{"compound": "HfMnPt2", "space_group": "P4/mmm", "method": "SCAN+rVV10", "magnetic moment [μ_B/atom]": 0.74}
{"compound": "BaCaRuBO₆", "space_group": "No. 216", "method": "DFT-PBEsol", "remark": "not the ground state", "magnetic moment [μ_B/atom]": 0.11}
{"compound": "Cr₄Cu₂CN", "space_group": "No. 25", "system": "uniaxial ε_[001] = +1.5%, ε⊥ = 0", "method": "DFT-r2SCAN", "remark": "doubtful", "magnetic moment [μ_B/atom]": 0.60}
{"compound": "Co₃FePdNi₃", "space_group": "No. 99", "method": "DFT-HSE06", "magnetic moment [μ_B/atom]": 1.44}
{"compound": "TiCo2Al2", "space_group": "R3m", "system": "-1% uniaxial strain along [0001]", "method": "MS0", "magnetic moment [μ_B/atom]": 0.62}
{"compound": "NiAgB2F8", "space_group": "P-3m1", "method": "DFT-PBEsol", "magnetic moment [μ_B/atom]": 0.09}
{"compound": "VMo₂O₈", "space_group": "No. 164", "method": "DFT (LDA)", "magnetic moment [μ_B/atom]": 0.09}
{"compound": "Mn₂CoCd", "space_group": "No. 216", "method": "DFT-r2SCAN", "remark": "not the ground state", "magnetic moment [μ_B/atom]": 2.26}
{"compound": "MnPt3Se8", "space_group": "C2/m", "method": "PBEsol+SOC", "magnetic moment [μ_B/atom]": 0.24}
{"compound": "Hf₃VCo₄", "space_group": "No. 123", "system": "(001)-plane biaxial strain: +1%", "method": "DFT-HSE06", "magnetic moment [μ_B/atom]": 0.64}
{"compound": "FeNi₅", "space_group": "No. 65", "method": "DFT-PBEsol", "magnetic moment [μ_B/atom]": 0.97}
{"compound": "VTe2", "space_group": "R3m", "system": "at 1.5 GPa", "method": "HSE06+D3(BJ)", "magnetic moment [μ_B/atom]": 0.34}
{"compound": "MnWN₂", "space_group": "No. 194", "method": "DFT-r2SCAN", "magnetic moment [μ_B/atom]": 1.24}
{"compound": "Mg₂Gd₃In", "space_group": "No. 65", "method": "BEEF-vdW", "magnetic moment [μ_B/atom]": 3.72}
{"compound": "Pd₉Ni₂Au", "space_group": "No. 123", "system": "at a pressure of 6 GPa", "method": "DFT-r2SCAN", "magnetic moment [μ_B/atom]": 0.38}
{"compound": "Ce₂Ir₃PdSi₄", "space_group": "No. 115", "method": "DFT-PBEsol", "magnetic moment [μ_B/atom]": 0.07}